DFT results

Formula  Case  Theory  Shortest center-to-ligand Rh-Br distance [Å]  Longest centre–ligand distance r_max(Rh–Br) [Å]  min ∠Br-Rh-Br [deg]  Maximum Br–Rh–Br valence angle [deg]
gaseous RhBr4  name: rhodium tetrabromide  ωB97X-D3(BJ)  2.293  2.329  99  143